{"compound": "one zirconium atom on free-standing monolayer 1H-MoS2 with a vacancy of one molybdenum and all its six sulfur neighbours", "method": "rev-vdW-DF2 on r²SCAN+rVV10 geometries", "remark": "not checked against measurements; the saddle is unconfirmed; may not be converged; the empty opening is metastable; leaving the opening costs more", "energy barrier for passing through the monolayer from the landing site [eV]": 0.20}